Relaxed structures from a DFT study of these cases:
- an O vacancy with added Cl near the interface of SiO2 on the polar faces of GaN
- an O vacancy near the interface of SiO2 on the polar faces of GaN

They can include metastable forms and reference structures, such as a clean host or a free molecule. Learned potentials proposed many of the starting structures, and made any amorphous part.

A periodic cell (ClGa79H6N75O72Si33, charge -3), relaxed in r2SCAN:
266
Lattice="11.4786 0 0 -0.4415 11.4701 0 0.483 -0.349 25.1699" pbc="T T T"
N 2.304 8.882 0.389
N 8.467 7.24 0.484
N 5.423 8.052 0.644
N 4.609 11.149 0.559
N 9.392 4.215 0.653
N 6.265 4.914 0.696
N 3.236 5.766 0.672
N 0.124 6.508 0.681
N 1.9 0.497 0.809
N 7.214 1.959 0.848
N 1.025 3.504 0.806
N 10.721 9.6 0.786
N 7.736 10.393 0.798
N 10.329 1.222 0.864
N 4.13 2.758 0.919
Ga 1.89 7.092 1.24
Ga 10.269 7.772 1.241
Ga 4.082 9.384 1.192
Ga 3.735 0.92 1.326
Ga 11.133 4.769 1.345
Ga 8.029 5.464 1.252
Ga 5.014 6.237 1.341
Ga 7.21 8.588 1.311
Ga 1.039 10.124 1.304
Ga 6.773 0.152 1.364
Ga 8.992 2.466 1.415
Ga 2.78 4.028 1.411
Ga 0.577 1.742 1.476
Ga 5.9 3.221 1.496
Ga 9.469 10.923 1.472
N 8.086 5.528 3.222
N 1.92 7.08 3.2
N 10.273 7.812 3.21
N 7.217 8.573 3.244
N 4.114 9.353 3.17
N 1.043 10.106 3.245
N 6.78 0.16 3.306
N 3.706 0.926 3.283
N 8.979 2.474 3.348
N 2.793 4.012 3.328
N 11.167 4.756 3.285
N 5.015 6.288 3.267
N 0.606 1.717 3.378
N 5.902 3.226 3.395
N 9.443 10.884 3.379
Ga 1.939 0.418 3.943
Ga 3.243 5.809 3.925
Ga 0.144 6.558 3.888
Ga 8.532 7.293 3.926
Ga 5.438 8.083 3.901
Ga 2.374 8.847 3.906
Ga 10.763 9.577 3.94
Ga 4.57 11.115 3.937
Ga 10.315 1.208 4.012
Ga 7.223 1.939 4.002
Ga 4.118 2.714 3.98
Ga 1.026 3.51 3.985
Ga 9.4 4.271 3.961
Ga 6.343 5.032 3.97
Ga 7.662 10.353 3.962
N 3.268 5.806 5.85
N 0.161 6.558 5.835
N 5.467 8.08 5.845
N 2.39 8.854 5.841
N 1.933 0.425 5.869
N 10.326 1.202 5.933
N 7.227 1.954 5.922
N 4.132 2.725 5.905
N 1.036 3.498 5.897
N 9.408 4.269 5.896
N 6.348 5.036 5.9
N 8.542 7.302 5.873
N 10.778 9.593 5.876
N 7.674 10.358 5.896
N 4.585 11.123 5.874
Ga 3.691 0.926 6.542
Ga 2.805 4.029 6.526
Ga 11.187 4.772 6.528
Ga 1.939 7.07 6.5
Ga 10.309 7.819 6.533
Ga 1.07 10.12 6.545
Ga 6.789 0.166 6.561
Ga 0.631 1.704 6.573
Ga 8.993 2.475 6.571
Ga 5.907 3.25 6.56
Ga 8.095 5.535 6.601
Ga 5.026 6.309 6.566
Ga 7.221 8.579 6.558
Ga 4.155 9.34 6.551
Ga 9.451 10.872 6.55
N 2.806 4.043 8.43
N 11.184 4.764 8.445
N 1.959 7.068 8.412
N 6.811 0.176 8.488
N 3.696 0.933 8.457
N 0.654 1.708 8.495
N 9.001 2.471 8.49
N 5.921 3.261 8.491
N 5.048 6.31 8.503
N 10.305 7.823 8.476
N 7.233 8.585 8.499
N 4.183 9.336 8.477
N 1.092 10.133 8.475
N 9.479 10.874 8.483
N 8.088 5.531 8.556
Ga 4.113 2.748 9.043
Ga 0.208 6.543 9.047
Ga 10.368 1.218 9.147
Ga 2.414 8.833 9.147
Ga 10.827 9.607 9.107
Ga 7.701 10.37 9.132
Ga 4.579 11.132 9.138
Ga 1.957 0.441 9.248
Ga 7.231 1.971 9.157
Ga 1.059 3.509 9.157
Ga 9.444 4.242 9.162
Ga 3.273 5.805 9.151
Ga 8.532 7.319 9.187
Ga 6.308 5.026 9.26
Ga 5.48 8.075 9.258
N 4.068 2.791 10.915
N 0.211 6.564 10.944
N 10.363 1.203 11.041
N 1.051 3.579 11.046
N 2.435 8.799 11.029
N 4.605 11.179 11.039
N 7.221 1.988 11.104
N 9.438 4.208 11.09
N 3.305 5.828 11.051
N 10.863 9.59 11.087
N 7.748 10.371 11.07
N 2.013 0.42 11.211
N 8.563 7.312 11.193
N 5.546 8.057 11.204
N 6.285 4.985 11.276
Ga 10.384 7.788 11.454
Ga 9.536 10.908 11.535
Ga 6.801 0.171 11.649
Ga 3.795 1.036 11.656
Ga 9.034 2.402 11.724
Ga 5.778 3.134 11.713
Ga 2.792 4.063 11.729
Ga 11.221 4.811 11.665
Ga 8.107 5.459 11.769
Ga 1.967 7.064 11.764
Ga 1.227 10.073 11.794
Ga 4.955 6.339 11.949
Ga 7.255 8.65 11.883
Ga 4.158 9.387 12.019
Ga 0.684 1.841 12.211
O 4.901 2.079 13.193
H 2.879 4.072 13.253
H 1.818 6.867 13.268
O 6.645 -0.044 13.42
O 10.996 5.512 13.35
O 8.955 1.889 13.51
O 8.332 5.274 13.552
O 1.339 9.576 13.573
O 7.417 9.057 13.688
O 4.736 6.355 13.814
Cl 10.308 10.849 13.783
Si 9.736 5.403 14.316
Si 6.853 10.381 14.429
Si 9.486 0.893 14.609
Si 4.899 2.391 14.788
Si 2.224 9.411 14.888
O 6.047 3.553 14.964
Si 3.859 6.634 15.134
O 3.083 8.052 15.086
O 3.211 10.698 15.061
O 8.459 -0.189 15.213
O 3.439 2.89 15.295
O 9.899 4.148 15.325
O 9.665 6.733 15.293
O 2.727 5.454 15.369
O 5.755 10.082 15.598
O 5.294 1.136 15.735
O 10.416 1.59 15.725
O 0.879 3.45 15.85
Si 2.421 3.97 15.93
Si 4.501 11.037 15.96
Si 10.805 3.121 16.143
O 7.38 5.709 16.07
O 1.251 9.464 16.196
Si 6.767 4.199 16.252
Si 8.534 6.822 16.428
O 4.745 6.681 16.562
O 8.115 8.39 16.664
O 7.839 3.146 16.859
O 10.308 9.908 16.959
O 5.62 4.363 17.395
O 2.679 4.016 17.518
Si 0.343 9.578 17.48
Si 8.832 9.559 17.535
O 4.135 10.778 17.52
O 10.31 3.222 17.716
O 7.858 10.826 17.811
Si 5.235 5.864 17.882
O 9.093 6.367 17.892
Si 8.752 3.095 18.203
O 0.389 8.182 18.335
O 0.86 10.786 18.469
O 6.564 6.387 18.721
Si 2.699 4.815 18.894
Si 4.746 -0.175 19.028
O 8.488 1.708 18.986
O 4.033 5.742 18.966
O 9.189 9.068 19.05
Si 7.861 0.224 19.116
O 1.405 5.779 19.065
Si 8.094 5.913 19.089
O 3.859 1.172 19.23
O 8.278 4.298 19.2
O 6.274 0.274 19.274
Si 0.931 7.249 19.542
Si 1.086 -0.2 20.009
O 2.725 3.632 19.987
O 3.872 10.066 20.015
O 2.23 7.959 20.197
O 1.568 1.316 20.33
Si 3.018 2.078 20.284
O 10.555 11.085 20.337
Si 9.334 10.024 20.357
O 8.012 10.947 20.442
O 8.57 6.588 20.479
O 11.217 7.015 20.637
Si 2.748 9.317 20.911
O 1.475 10.315 21.011
Si 9.772 7.306 21.293
O 9.556 8.903 21.482
O 3.927 2.177 21.618
O 5.336 0.04 22.304
O 3.194 8.906 22.42
Si 4.827 1.487 22.757
O 9.671 6.735 22.828
O 5.732 8.979 23.348
O 6.054 2.259 23.488
O 4.923 4.484 23.461
O 11.08 4.594 23.488
O 2.337 5.091 23.509
O 1.085 7.681 23.491
O 9.8 2.244 23.562
O 8.37 4.405 23.571
O 6.99 6.587 23.621
O 7.798 -0.232 23.745
O 1.132 1.212 23.681
O 4.3 6.927 23.754
Si 2.268 8.721 23.762
O 8.334 8.662 23.783
O 1.656 10.236 23.823
Ga 5.608 10.717 23.753
O 9.92 10.68 23.765
O 3.702 1.072 23.913
Ga 6.611 4.02 23.931
Ga 0.759 5.918 23.904
Si 8.538 7.079 23.93
Si 9.802 3.782 24.005
Ga 10.871 0.915 24.078
Si 3.788 5.407 24.054
Si 5.75 7.587 24.051
Si 2.321 0.309 24.231
Si 8.459 10.197 24.206
H 11.15 9.364 24.939
H 7.675 1.575 24.993
H 1.514 3.104 24.954
H 4.686 2.434 25.075

A periodic cell (ClGa79H6N75O72Si33, net moment 1 μB), relaxed in r2SCAN:
266
Lattice="11.4786 0 0 -0.4415 11.4701 0 0.483 -0.349 25.1699" pbc="T T T"
N 2.303 8.838 0.419
N 8.46 7.19 0.497
N 4.596 11.105 0.593
N 9.383 4.171 0.688
N 6.252 4.869 0.731
N 3.224 5.721 0.701
N 0.119 6.469 0.704
N 5.412 8 0.671
N 1.889 0.453 0.833
N 1.01 3.457 0.839
N 10.71 9.552 0.815
N 7.722 10.346 0.838
N 10.316 1.178 0.899
N 7.201 1.914 0.888
N 4.113 2.711 0.954
Ga 10.255 7.724 1.244
Ga 4.073 9.336 1.202
Ga 3.718 0.872 1.34
Ga 8.017 5.42 1.258
Ga 1.882 7.051 1.25
Ga 7.199 8.537 1.314
Ga 1.03 10.079 1.305
Ga 6.76 0.103 1.381
Ga 8.979 2.421 1.431
Ga 2.764 3.984 1.425
Ga 11.124 4.727 1.354
Ga 5 6.189 1.356
Ga 0.565 1.692 1.494
Ga 5.883 3.174 1.514
Ga 9.456 10.878 1.488
N 8.062 5.474 3.247
N 1.9 7.028 3.231
N 10.253 7.759 3.233
N 4.093 9.3 3.198
N 6.757 0.105 3.339
N 3.678 0.874 3.317
N 11.147 4.704 3.313
N 4.989 6.235 3.295
N 7.193 8.518 3.266
N 1.022 10.054 3.268
N 0.583 1.66 3.413
N 8.956 2.419 3.383
N 5.873 3.173 3.427
N 2.767 3.959 3.358
N 9.42 10.829 3.411
Ga 3.219 5.753 3.933
Ga 0.123 6.505 3.891
Ga 8.509 7.239 3.924
Ga 5.414 8.029 3.902
Ga 2.351 8.796 3.911
Ga 10.743 9.522 3.939
Ga 4.544 11.06 3.941
Ga 1.913 0.36 3.957
Ga 10.29 1.152 4.023
Ga 7.196 1.885 4.006
Ga 4.088 2.661 3.989
Ga 1.002 3.455 3.992
Ga 9.376 4.22 3.962
Ga 6.318 4.979 3.972
Ga 7.639 10.296 3.966
N 1.897 0.359 5.913
N 7.188 1.895 5.944
N 4.089 2.668 5.937
N 1.001 3.434 5.927
N 9.374 4.211 5.917
N 6.31 4.978 5.919
N 3.234 5.738 5.877
N 0.132 6.497 5.862
N 8.51 7.243 5.886
N 5.427 8.02 5.866
N 2.356 8.799 5.868
N 10.748 9.532 5.897
N 7.641 10.296 5.926
N 4.548 11.063 5.896
N 10.291 1.135 5.973
Ga 6.749 0.107 6.549
Ga 3.663 0.865 6.54
Ga 2.763 3.97 6.537
Ga 11.152 4.71 6.521
Ga 1.913 7.013 6.494
Ga 10.272 7.758 6.522
Ga 7.184 8.506 6.547
Ga 9.42 10.795 6.548
Ga 0.596 1.644 6.569
Ga 8.951 2.42 6.556
Ga 5.866 3.194 6.551
Ga 8.057 5.479 6.591
Ga 4.988 6.248 6.565
Ga 4.119 9.282 6.553
Ga 1.028 10.048 6.554
N 1.937 7.012 8.418
N 6.755 0.116 8.498
N 3.66 0.867 8.484
N 0.603 1.636 8.543
N 8.949 2.407 8.502
N 5.861 3.198 8.5
N 2.738 3.976 8.475
N 11.144 4.691 8.463
N 4.995 6.239 8.523
N 10.264 7.758 8.479
N 7.189 8.499 8.503
N 4.141 9.277 8.503
N 1.034 10.05 8.526
N 9.438 10.78 8.526
N 8.042 5.468 8.56
Ga 0.173 6.493 8.997
Ga 10.284 1.135 9.072
Ga 7.17 1.914 9.134
Ga 4.065 2.69 9.05
Ga 0.996 3.452 9.147
Ga 9.386 4.192 9.14
Ga 7.626 10.285 9.084
Ga 4.542 11.066 9.139
Ga 1.934 0.35 9.187
Ga 6.265 4.959 9.246
Ga 3.226 5.742 9.164
Ga 8.508 7.249 9.196
Ga 5.44 8.001 9.234
Ga 2.378 8.76 9.15
Ga 10.78 9.489 9.159
N 4.003 2.729 10.937
N 0.223 6.494 10.865
N 10.28 1.095 11.037
N 7.658 10.295 11.028
N 7.16 1.931 11.087
N 9.378 4.163 11.088
N 3.235 5.733 11.086
N 2.395 8.758 11.059
N 4.547 11.109 11.085
N 1.961 0.365 11.217
N 0.926 3.443 11.152
N 8.518 7.235 11.181
N 5.485 7.994 11.203
N 6.224 4.921 11.265
N 10.796 9.453 11.252
Ga 9.432 10.751 11.421
Ga 6.766 0.123 11.65
Ga 0.557 1.619 11.614
Ga 11.118 4.829 11.611
Ga 3.778 0.996 11.678
Ga 8.933 2.385 11.698
Ga 5.731 3.091 11.738
Ga 10.353 7.556 11.679
Ga 2.745 3.984 11.779
Ga 8.022 5.413 11.78
Ga 1.915 6.991 11.765
Ga 7.225 8.558 11.862
Ga 4.127 9.3 11.873
Ga 1.154 9.982 11.864
Ga 4.912 6.258 11.956
O 10.635 6.037 13.081
O 4.896 2.091 13.226
H 2.681 3.887 13.302
H 1.687 6.886 13.271
O 6.823 0.016 13.426
O 9.063 2.096 13.498
O 8.197 5.27 13.577
O 7.467 9.027 13.629
O 1.438 9.738 13.64
Cl 0.239 0.709 13.822
O 4.723 6.35 13.793
Si 9.592 5.63 14.277
Si 7.108 10.422 14.37
Si 9.692 1.135 14.576
Si 4.932 2.455 14.829
O 8.559 11.173 14.794
O 6.023 3.673 14.947
Si 2.358 9.495 14.93
O 3.068 8.05 14.973
O 3.526 10.639 14.975
O 10.152 4.384 15.121
Si 3.849 6.647 15.121
O 3.46 2.903 15.348
O 2.731 5.455 15.323
O 9.544 6.925 15.254
O 6.109 10.285 15.648
O 5.409 1.215 15.742
O 0.917 3.447 15.85
O 10.225 1.86 15.893
Si 2.447 4.003 15.977
O 7.306 5.914 16.028
Si 4.73 11.092 15.964
Si 10.814 3.368 16.174
Si 6.741 4.38 16.218
O 1.477 9.646 16.274
Si 8.459 7.012 16.443
O 4.703 6.772 16.538
O 8.146 8.594 16.685
O 7.9 3.402 16.778
O 10.46 9.944 16.874
O 5.612 4.494 17.378
Si 0.464 9.633 17.501
Si 8.985 9.719 17.517
O 4.277 10.806 17.489
O 2.66 4.13 17.551
O 10.304 3.614 17.704
O 8.085 11.055 17.711
Si 5.212 5.991 17.883
O 9.043 6.506 17.869
Si 8.75 3.331 18.171
O 0.487 8.187 18.259
O 0.898 10.809 18.548
O 6.531 6.562 18.687
O 8.538 1.908 18.889
Si 4.868 -0.148 19.017
Si 7.99 0.393 19.033
Si 2.726 4.897 18.953
O 4.023 5.875 18.966
O 9.345 9.258 19.034
Si 8.048 6.08 19.087
O 6.4 0.333 19.184
O 3.961 1.183 19.242
O 8.203 4.465 19.197
O 1.42 5.824 19.194
Si 0.953 7.332 19.563
O 2.889 3.69 19.997
O 4.008 10.075 19.994
Si 1.189 -0.108 20.073
O 2.227 8.09 20.203
O 1.638 1.432 20.283
Si 3.122 2.121 20.282
Si 9.419 10.165 20.386
O 8.14 11.147 20.369
O 8.534 6.753 20.46
O 10.687 11.156 20.497
O 11.191 7.178 20.614
Si 2.854 9.397 20.927
O 1.677 10.499 21.07
Si 9.749 7.425 21.296
O 9.488 9.014 21.504
O 3.982 2.18 21.645
O 5.353 0.018 22.323
O 3.24 8.916 22.438
Si 4.841 1.46 22.79
O 9.66 6.763 22.799
O 5.724 8.943 23.391
O 4.926 4.451 23.489
O 11.06 4.583 23.522
O 2.33 5.021 23.544
O 1.127 7.629 23.488
O 6.058 2.219 23.558
O 9.784 2.213 23.603
O 8.371 4.405 23.617
O 6.974 6.543 23.636
O 1.121 1.171 23.714
O 7.793 -0.265 23.79
O 4.276 6.892 23.782
O 8.31 8.618 23.829
Si 2.295 8.684 23.759
O 9.917 10.634 23.823
Ga 5.605 10.683 23.771
O 3.699 1.025 23.929
Ga 0.767 5.881 23.913
Si 8.528 7.031 23.927
O 1.648 10.183 23.86
Si 9.796 3.753 24.032
Ga 6.611 3.987 23.952
Ga 10.858 0.877 24.096
Si 3.78 5.362 24.074
Si 5.736 7.541 24.07
Si 2.315 0.264 24.242
Si 8.449 10.153 24.238
H 7.656 1.532 25.031
H 1.502 3.053 24.985
H 11.135 9.326 24.969
H 4.675 2.387 25.109

A periodic cell (ClGa79H6N75O72Si33, charge +1), relaxed in r2SCAN:
266
Lattice="11.4786 0 0 -0.4415 11.4701 0 0.483 -0.349 25.1699" pbc="T T T"
N 2.312 8.86 0.423
N 8.469 7.212 0.504
N 4.608 11.129 0.591
N 9.395 4.193 0.693
N 6.263 4.893 0.733
N 3.236 5.745 0.704
N 0.129 6.489 0.709
N 5.423 8.027 0.672
N 1.9 0.472 0.843
N 1.025 3.479 0.841
N 10.721 9.575 0.819
N 7.735 10.37 0.84
N 10.329 1.199 0.9
N 7.214 1.938 0.888
N 4.128 2.736 0.958
Ga 1.894 7.074 1.245
Ga 10.266 7.746 1.239
Ga 4.085 9.362 1.196
Ga 3.733 0.895 1.332
Ga 8.028 5.442 1.255
Ga 7.211 8.562 1.31
Ga 1.042 10.1 1.306
Ga 6.771 0.127 1.372
Ga 8.993 2.442 1.427
Ga 2.778 4.008 1.421
Ga 11.136 4.748 1.351
Ga 5.013 6.216 1.352
Ga 0.577 1.715 1.491
Ga 5.899 3.199 1.511
Ga 9.469 10.901 1.485
N 8.081 5.501 3.249
N 1.918 7.055 3.232
N 10.27 7.785 3.235
N 4.113 9.327 3.203
N 6.775 0.131 3.339
N 3.698 0.899 3.32
N 11.166 4.729 3.315
N 5.01 6.264 3.297
N 7.212 8.546 3.269
N 1.04 10.08 3.274
N 0.602 1.687 3.416
N 8.975 2.444 3.385
N 5.895 3.199 3.429
N 2.786 3.986 3.359
N 9.439 10.856 3.414
Ga 1.932 0.387 3.947
Ga 3.239 5.782 3.922
Ga 0.141 6.532 3.879
Ga 8.527 7.267 3.919
Ga 5.435 8.058 3.898
Ga 2.371 8.823 3.905
Ga 10.761 9.548 3.932
Ga 4.566 11.087 3.936
Ga 10.309 1.179 4.017
Ga 7.216 1.909 4
Ga 4.11 2.689 3.978
Ga 1.021 3.482 3.985
Ga 9.394 4.245 3.954
Ga 6.338 5.006 3.965
Ga 7.658 10.323 3.957
N 1.922 0.39 5.913
N 7.213 1.92 5.946
N 4.117 2.699 5.933
N 1.028 3.465 5.928
N 9.396 4.24 5.916
N 6.337 5.005 5.92
N 3.263 5.771 5.873
N 0.156 6.527 5.857
N 8.533 7.274 5.889
N 5.458 8.052 5.877
N 2.383 8.829 5.873
N 10.772 9.562 5.896
N 7.668 10.325 5.925
N 4.578 11.092 5.907
N 10.317 1.166 5.976
Ga 6.786 0.132 6.548
Ga 3.689 0.9 6.518
Ga 8.975 2.45 6.548
Ga 5.895 3.22 6.541
Ga 2.794 4.002 6.517
Ga 11.173 4.743 6.503
Ga 5.017 6.277 6.549
Ga 1.936 7.038 6.476
Ga 10.297 7.788 6.511
Ga 7.218 8.544 6.547
Ga 4.147 9.311 6.542
Ga 1.05 10.079 6.537
Ga 9.444 10.826 6.54
Ga 0.621 1.675 6.558
Ga 8.084 5.509 6.583
N 1.964 7.037 8.41
N 6.801 0.139 8.513
N 3.691 0.907 8.473
N 8.973 2.437 8.5
N 5.894 3.225 8.499
N 2.78 4.018 8.461
N 11.168 4.728 8.452
N 5.034 6.272 8.521
N 10.293 7.789 8.471
N 7.234 8.546 8.523
N 4.173 9.309 8.523
N 1.061 10.082 8.522
N 9.469 10.815 8.516
N 0.639 1.672 8.553
N 8.073 5.501 8.562
Ga 4.097 2.729 9.039
Ga 0.195 6.526 8.985
Ga 10.306 1.16 9.057
Ga 7.2 1.941 9.133
Ga 1.035 3.51 9.103
Ga 9.415 4.218 9.13
Ga 2.385 8.782 9.1
Ga 7.689 10.327 9.135
Ga 4.58 11.127 9.089
Ga 1.974 0.377 9.159
Ga 6.301 4.984 9.232
Ga 3.262 5.778 9.15
Ga 8.548 7.28 9.191
Ga 5.5 8.021 9.193
Ga 10.793 9.525 9.156
N 4.038 2.761 10.926
N 0.26 6.528 10.857
N 10.328 1.149 11.021
N 2.43 8.784 11.047
N 7.179 1.941 11.099
N 0.979 3.512 11.122
N 9.409 4.186 11.085
N 3.28 5.777 11.074
N 7.747 10.35 11.096
N 4.564 11.152 11.063
N 8.546 7.27 11.183
N 5.527 8.049 11.233
N 10.84 9.468 11.188
N 1.997 0.4 11.251
N 6.253 4.956 11.257
Ga 0.614 1.688 11.426
Ga 4.174 9.345 11.461
Ga 11.145 4.865 11.603
Ga 9.534 10.814 11.58
Ga 6.811 0.142 11.689
Ga 3.812 1.053 11.727
Ga 8.965 2.409 11.693
Ga 5.763 3.122 11.725
Ga 10.387 7.59 11.664
Ga 2.793 4.026 11.765
Ga 8.054 5.444 11.768
Ga 1.942 6.996 11.767
Ga 1.156 10.005 11.834
Ga 7.297 8.606 11.906
Ga 4.945 6.272 11.969
O 10.655 6.051 13.073
O 4.895 2.042 13.199
H 2.745 3.93 13.287
H 1.733 6.901 13.273
O 6.068 11.194 13.396
O 8.918 1.957 13.463
O 8.209 5.279 13.556
O 1.457 9.659 13.581
O 7.473 8.983 13.7
Cl 10.598 11.278 13.731
O 4.75 6.386 13.792
Si 9.61 5.609 14.261
Si 6.894 10.305 14.447
Si 9.474 1.012 14.597
Si 4.934 2.4 14.816
O 6.04 3.604 14.908
Si 2.292 9.458 14.934
O 8.549 -0.206 15.04
O 10.147 4.303 15.03
O 3.106 8.063 14.971
O 3.375 10.677 14.984
Si 3.874 6.646 15.133
O 3.471 2.879 15.319
O 2.763 5.442 15.307
O 9.571 6.869 15.275
O 5.4 1.145 15.714
O 10.332 1.763 15.71
O 5.861 10.082 15.675
O 0.937 3.425 15.757
Si 2.459 3.983 15.948
O 7.329 5.832 16.016
Si 4.593 11.05 15.991
Si 10.836 3.284 16.07
Si 6.749 4.306 16.195
O 1.355 9.556 16.232
Si 8.46 6.946 16.445
O 4.726 6.74 16.545
O 7.896 3.303 16.738
O 8.096 8.518 16.671
O 10.375 9.914 16.89
O 5.603 4.429 17.335
O 2.632 4.087 17.526
Si 0.387 9.608 17.502
Si 8.903 9.649 17.529
O 4.135 10.826 17.514
O 10.312 3.482 17.6
O 7.976 10.959 17.731
Si 5.221 5.921 17.878
O 9.056 6.458 17.868
Si 8.767 3.236 18.123
O 0.436 8.183 18.288
O 0.854 10.807 18.508
O 6.546 6.46 18.688
O 8.54 1.824 18.856
Si 2.694 4.86 18.93
O 4.021 5.799 18.946
Si 4.8 -0.142 19.041
Si 7.929 0.335 19.041
O 9.266 9.181 19.039
O 8.251 4.383 19.148
O 1.401 5.811 19.138
Si 8.073 5.998 19.083
O 6.337 0.33 19.173
O 3.908 1.192 19.273
Si 0.94 7.305 19.562
O 2.799 3.667 19.992
O 3.961 10.077 20.013
Si 1.13 -0.146 20.052
O 2.234 8.038 20.193
O 1.586 1.386 20.313
Si 3.054 2.109 20.312
Si 9.359 10.111 20.377
O 8.07 11.083 20.378
O 10.618 11.117 20.441
O 8.554 6.659 20.464
O 11.197 7.136 20.633
Si 2.811 9.366 20.92
O 1.59 10.422 21.039
Si 9.747 7.378 21.297
O 9.465 8.965 21.496
O 3.924 2.195 21.67
O 5.351 0.051 22.311
O 3.22 8.917 22.433
Si 4.829 1.486 22.79
O 9.662 6.755 22.815
O 5.724 8.968 23.387
O 4.934 4.48 23.487
O 11.074 4.589 23.527
O 2.337 5.047 23.549
O 1.113 7.653 23.507
O 6.051 2.246 23.551
O 9.786 2.226 23.612
O 8.378 4.42 23.625
O 6.978 6.564 23.641
O 1.133 1.195 23.723
O 7.801 -0.244 23.792
O 4.281 6.919 23.789
O 8.316 8.636 23.836
Si 2.29 8.701 23.763
Ga 5.613 10.711 23.753
O 9.926 10.651 23.819
Ga 6.616 4.01 23.947
Ga 0.77 5.899 23.913
Si 8.532 7.049 23.934
O 1.655 10.205 23.865
O 3.714 1.035 23.95
Si 9.804 3.768 24.034
Ga 10.869 0.894 24.092
Si 3.788 5.388 24.073
Si 5.742 7.567 24.068
Si 8.458 10.172 24.236
Si 2.323 0.283 24.251
H 7.672 1.557 25.031
H 1.515 3.075 24.987
H 11.148 9.348 24.972
H 4.694 2.411 25.112
